Ca6Ge2SO (C2/m) was studied in MACE-MPA-0 (machine-learned potential), where its formation energy from the elements equals -1.31 eV/atom.

Within GGA-PBEsol, Lu2Al2GeSi (Imm2) is found to have a formation energy from the elements of -0.49 eV/atom.

CsRbAg4I6 (Amm2) was studied in GGA-PBEsol, where its formation energy from the elements equals -0.81 eV/atom.

An atomically thin sheet of Fe2SeS was studied in SevenNet-0 (machine-learned potential), where its formation energy from the elements equals -0.45 eV/atom.

B3 MgO was studied in GGA-PBE, where its formation energy from the elements equals -2.63 eV/atom. Measurements on MgO (Fm-3m) find a formation enthalpy of -601.6 kJ/mol, or -3.118 eV/atom (298 K, microcrystal).

Within GGA-PBEsol, Hf2ZrC3 (Immm) is found to have a formation energy from the elements of -0.98 eV/atom.

Within PBE+D3(BJ), an atomically thin sheet of MgSn3O4 (Pmm2) (1L nanosheet) is found to have a formation energy from the elements of -1.46 eV/atom.

Cu2SSe (P3m1) was studied in PBE+D3(BJ), where its formation energy from the elements equals -0.13 eV/atom.